Simulation summary

r²SCAN gives Na2LiRhH6 (P-3m1, no. 164) (+1.6% biaxial strain parallel to (0001)) a computed Eg^dir of 3.458 eV. r²SCAN predicts that CoNiCuAl3 (P3m1) (-1.6% biaxial strain in the (11-20) plane) has a strain perpendicular to the (11-20) plane of 0.994 %.